Computed values

formula & symmetry & method & width of hyperbolic range [eV] & mean interband ε2 from 800 to 2500 nm \\
\hline
Al4Au5 & Immm, #71 & r2SCAN meta-GGA & 0.00 & 51 \\
Zn2Au2AgMg & P-3m1, #164 & r2SCAN meta-GGA & 0.00 & 43 \\
Ni2MgCa2 & C2/c, #15 & r2SCAN meta-GGA & 0.00 & 39 \\
Y2MgPd4Ge3 & P-4m2 & r2SCAN meta-GGA & 0.00 & 38 \\
Rh5MgScP2 & P4/mmm, #123 & r2SCAN meta-GGA & 0.00 & 42 \\
Ca2Cu4GaSi3 & P-4m2 & r2SCAN meta-GGA & 0.00 & 23 \\
Zn4Ag5Ca2 & Immm, #71 & r2SCAN meta-GGA & 0.00 & 39 \\
PdRhTi2 & I4/mmm, #139 & r2SCAN meta-GGA & 0.00 & 41 \\
Ag4ScLa5 & P4/mmm, #123 & r2SCAN meta-GGA & 0.00 & 39 \\
IrNi3Y4 & Pmm2, #25 & r2SCAN meta-GGA & 0.00 & 28 \\
Y2Cu4InGa3 & P-4m2 & r2SCAN meta-GGA & 0.00 & 29 \\
Ni3GeP & Cm, #8 & r2SCAN meta-GGA & 0.00 & 43 \\
Zn2Hf & P6_3/mmc, #194 & r2SCAN meta-GGA & 0.00 & 38 \\
NiZrHf & Fmmm, #69 & r2SCAN meta-GGA & 0.00 & 64 \\
Pd2Mg4Ca & P4_2/mnm, #136 & r2SCAN meta-GGA & 0.00 & 37 \\
Zn3IrSr2 & Fmmm, #69 & r2SCAN meta-GGA & 0.00 & 27 \\
CuIr2Rh6 & C2/m, #12 & r2SCAN meta-GGA & 0.00 & 132 \\
Zn6Cu6Sc & Immm, #71 & r2SCAN meta-GGA & 0.00 & 61 \\
Sn2AuNiSr & P4/nmm, #129 & r2SCAN meta-GGA & 0.00 & 28 \\
CuIr3Mg4 & I4/mmm, #139 & r2SCAN meta-GGA & 0.00 & 42 \\
Ni5GeAs2 & Immm & r2SCAN meta-GGA & 0.00 & 45 \\
CuIrSc2 & P4/mmm, #123 & r2SCAN meta-GGA & 0.00 & 27 \\
Fe2Ni & P-3m1 & r2SCAN meta-GGA & 0.00 & 20 \\
ScFe3Ge2 & P6/mmm & r2SCAN meta-GGA & 0.00 & 43 \\